Simulation summary

| Formula | Symmetry | Method | Density of states N(E) averaged over approximately EF ± 0.4 eV [states/eV per atom] | Spin polarisation of the electronic states near the Fermi level [%] | Maximum local spin moment [μB] |
|---|---|---|---|---|---|
| trigonal NbZr4CrN6 | P-3m1 | LDA | 0.342 | -5.11 | 1.850 |